Simulation summary

Formula & Symmetry & System & Method & Result \\
\hline
Fr$_2$SnCl$_4$ & I4/mmm, #139 & Sn-119 Mossbauer data & r2SCAN+rVV10 & Sn isomer shift relative to CaSnO$_3$ or SnO$_2$ 4.25 mm/s; Sn quadrupole splitting -0.01 mm/s; zz component of the Sn electric-field-gradient tensor in its principal axis system 0.124 ×10²¹ V/m²; EFG asymmetry parameter η at the Sn site 0.00 \\
Li$_2$NiSn(PO$_4$)$_2$ & P2$_1$/m, #11 & Sn-119 Mossbauer data & r²SCAN & Sn isomer shift relative to CaSnO$_3$ or SnO$_2$ 3.94 mm/s; Sn quadrupole splitting -0.36 mm/s; zz component of the Sn electric-field-gradient tensor in its principal axis system 3.95 ×10²¹ V/m²; EFG asymmetry parameter η at the Sn site 0.77 \\
Pd$_2$Au$_8$Sn & C2/m, #12 & Sn-119 Mossbauer data & r²SCAN & Sn isomer shift relative to CaSnO$_3$ or SnO$_2$ 2.13 mm/s; Sn quadrupole splitting 0.13 mm/s; zz component of the Sn electric-field-gradient tensor in its principal axis system -1.44 ×10²¹ V/m²; EFG asymmetry parameter η at the Sn site 0.75 \\
HfRhPdSn & F-43m & 119Sn Mössbauer spectrum & r²SCAN & Sn isomer shift relative to CaSnO$_3$ or SnO$_2$ 1.28 mm/s; Sn quadrupole splitting 0.00 mm/s \\
Cs$_3$Sn$_2$I$_5$Cl$_2$ & I4/mmm, #139 & Sn-119 Mossbauer data & r2SCAN+rVV10 & Sn isomer shift relative to CaSnO$_3$ or SnO$_2$ 3.89 mm/s; Sn quadrupole splitting 0.01 mm/s; zz component of the Sn electric-field-gradient tensor in its principal axis system -0.169 ×10²¹ V/m²; EFG asymmetry parameter η at the Sn site 0.00 \\
Cu$_2$InSnSe$_4$ & I$\bar{4}$2m, #121 & Sn-119 Mossbauer data & r2SCAN+rVV10 & Sn isomer shift relative to CaSnO$_3$ or SnO$_2$ 3.04 mm/s; Sn quadrupole splitting -0.07 mm/s; zz component of the Sn electric-field-gradient tensor in its principal axis system 0.82 ×10²¹ V/m²; EFG asymmetry parameter η at the Sn site 0.00 \\
La$_3$Pd$_{12}$Sn & P4/mmm, #123 & Sn-119 Mossbauer data & r²SCAN & Sn isomer shift relative to CaSnO$_3$ or SnO$_2$ 1.75 mm/s; Sn quadrupole splitting 0.37 mm/s; zz component of the Sn electric-field-gradient tensor in its principal axis system -4.48 ×10²¹ V/m²; EFG asymmetry parameter η at the Sn site 0.00 \\
BaYbZn$_2$Sn$_2$ & P$\bar{3}$m1, #164 & Sn-119 Mossbauer data & r²SCAN & Sn isomer shift relative to CaSnO$_3$ or SnO$_2$ 1.81 mm/s; Sn quadrupole splitting 0.41 mm/s; zz component of the Sn electric-field-gradient tensor in its principal axis system -4.94 ×10²¹ V/m²; EFG asymmetry parameter η at the Sn site 0.00 \\